First-principles data

According to r2SCAN+D3(BJ), C6H15N3O7 (space group P21) (at 1 gigapascals) has a theoretical Eg of 4.16 eV. At the LDA level, LiZrPdIn (space group P4/nmm) (on the lattice of LiZrNiIn) shows a theoretical Eg of 0.00 eV. According to HSE12, CdClI (space group P21/m) (+3.6% [001] uniaxial strain, lateral dimensions fixed) has a theoretical Eg of 3.64 eV. According to rev-vdW-DF2, β-In2Se3 (space group R-3m) has a theoretical Eg of 0.00 eV. As measured, it has a band gap of 1.31 eV (β). According to vdW-DF-C09, HfZrC2 (space group P4/mmm) has a theoretical Eg of 0.00 eV. According to HSE, Pb3Hg5Te8 (space group P3m1) has a theoretical Eg of 0.43 eV. According to r2SCAN+D3(BJ), ordered MgSn0.5Si0.5N2 (space group I-4) ((001) plane strained biaxially by -1.5%) has a theoretical Eg of 2.71 eV. At the GGA-PBEsol level, Zn5In2S8 (space group I-4m2) (uniaxially strained by -0.8% along [110]) shows a theoretical Eg of 1.54 eV. Experiment gives unstrained Zn5In2S8 (hexagonal) a band gap of 2.84 eV. At the r²SCAN level, CaZn3In (space group I4mm) ((100) plane strained biaxially by -1%) shows a theoretical Eg of 0.00 eV. At the DD-PBE0 level, SrLa2SnO6 (space group R3) (-1% biaxial strain in the (0001) plane) shows a theoretical Eg of 5.70 eV. At the rSCAN level, Fe2TeS6 (space group P42/mnm) (at 15 gigapascals) shows a theoretical Eg of 0.00 eV. According to r2SCAN+rVV10, NiSb4Te7 (space group P-3m1) (at 4 GPa) has a theoretical Eg of 0.00 eV. At the r2SCAN0 level, Zr3Pt2S7Se3 (space group P3m1) shows a theoretical Eg of 1.53 eV. According to rVV10, C12H8O4S4 (space group C2221) ((001) plane strained biaxially by +1.2%) has a theoretical Eg of 1.42 eV. According to rev-vdW-DF2, LiH3O2 (space group C2/m) ((001) plane strained biaxially by -0.75%) has a theoretical Eg of 4.83 eV. According to optB88-vdW, Cs3RhF6 (space group R-3) has a theoretical Eg of 2.27 eV. At the HSE level, α-Ti (space group P63/mmc) (+2.25% shear strain between [0001] and [11-20]) shows a theoretical Eg of 0.00 eV. In the lab, unstrained Ti (P63/mmc) shows a band gap of 0 eV (a metal, no gap). According to HSE, PbZrO3 (space group P21/m) (uniaxially strained by +2.4% along [010]) has a theoretical Eg of 3.97 eV. At the MVS level, Ni9AuSn2 (space group P4/mmm) shows a theoretical Eg of 0.00 eV. At the HSE level, Ta2Ir (space group I4/mmm) (uniaxially strained by -1% along [001]) shows a theoretical Eg of 0.00 eV. According to HSE, Pd4Cd3Al (space group I4/mmm) has a theoretical Eg of 0.00 eV. At the HSE level, Ca2Sc3Se6 (space group C2/m) (at the lattice parameters of Ca2Sc3S6) shows a theoretical Eg of 0.00 eV. According to RS-DDH, SrMgO4 (space group C2) ((100) plane strained biaxially by +0.5%) has a theoretical Eg of 6.12 eV. At the HSE level, AgInSe2 (space group P42/m) (uniaxially strained by +1% along [100]) shows a theoretical Eg of 3.22 eV. In experiments on unstrained AgInSe2 (chalcopyrite, I-42d), the band gap is 1.24 eV (direct). According to rev-vdW-DF2, beta-PbO (space group Pbcm) has a theoretical Eg of 2.00 eV. In the lab, it shows a band gap of 2.8 eV (massicot (β), approximate value). According to HSE06+D3(BJ), C6H9TlF3NO (space group P21/c) has a theoretical Eg of 4.91 eV. According to WC, WCoSi (space group F-43m) has a theoretical Eg of 0.00 eV. According to HSE12s, V2Mn3CoPb2 (space group R3m) (remark: doubtful) has a theoretical Eg of 0.77 eV. According to GGA-PBEsol, MnFeCo4Ga2 (space group R3m) has a theoretical Eg of 0.00 eV. According to TPSSh, C6H11NSe5 (space group P1) (at 6 GPa) has a theoretical Eg of 1.77 eV. At the HSE level, ordered Cd0.25Hg0.75S (space group R3m) (uniaxially strained by +2.4% along [11-20]) shows a theoretical Eg of 0.63 eV. At the r²SCAN level, Cu10AlPt (space group P-62m) (at the lattice parameters of Cu10AlIn) shows a theoretical Eg of 0.00 eV.